Simulation summary

[HSE06 on r2SCAN geometries] amorphous In-Ga oxide (In:Ga = 3:1), O atom (bonded to 4 In; 3.51 Å from the defect) at an O vacancy (charge +2; the missing O was bonded to 3 In; nearest metals In at 2.2 Å, In at 2.3 Å, In at 2.3 Å, In at 3.6 Å and In at 3.6 Å) (remark: such values missed their lab check; a learned potential made the glass): quadrupole coupling C_Q of ¹⁷O = 1.52 MHz